{"compound": "Si2N2O (amorphous)", "system": "reaction Si-N + HF → Si-F + H-N of one molecule with one Si-N bond, one bond chosen for a low-lying TS, d(Si–N) = 1.75 Å, ∠Si–N–Si = 115° and 154° from this bond, 4 N on the attacked Si, 3 Si on the leaving N", "method": "rev-vdW-DF2 on r2SCAN+rVV10 geometries", "remark": "barely checked against measurements; a learned potential made the glass; probably about 0.2 eV too low, to judge by coupled cluster on molecules; the attacked bond doesn't fully break", "ΔE‡ (relative to the separated gas molecule and glass) [eV]": 0.09, "energy barrier relative to the most stable pre-reaction complex at the bond [eV]": 0.38}
{"compound": "clean W(110)", "system": "ordered monolayer of the phosphonic acid C4H11O3P (R-PO(OH)2 → RPO3H* + ½ H2, R = butyl), 4.72 molecules/nm², 1 per cell", "method": "rev-vdW-DF2", "number of gauche defects in the tails [per cell]": 0, "mean number of adsorbate–substrate bonds [per molecule]": 3, "average distance from the adsorbate's O to the surface W atoms it is bonded to [Å]": 2.27}
{"compound": "4H-silicon carbide", "system": "interstitial Co (Co_i) diffusion, path: the lowest for long-range travel within one plane, charge +1", "method": "DFT-HSE06", "remark": "not checked against measurements", "Em [eV]": 2.27, "volume of migration, defined as +∂Em/∂p [Å3]": 6.1}
{"compound": "formation of Mo(NH2)* and HBr* from Mo(HBr)(NH2)* on the Mo/N-terminated (001) facet of β-phase Mo2N", "method": "harmonic transition-state theory on optB88-vdW//rev-vdW-DF2", "remark": "the same calculation in rev-vdW-DF2 missed its lab check on barriers", "log10 of the rate constant of the forward reaction in s⁻¹ at 200 °C": 7.4, "log10 of the rate constant of the forward reaction in s⁻¹ at 300 °C": 8.3, "log10 of the rate constant of the forward reaction in s⁻¹ at 400 °C": 9.0, "log10(k_rev/s⁻¹) at 300 °C, per site at unit coverages": 9.9}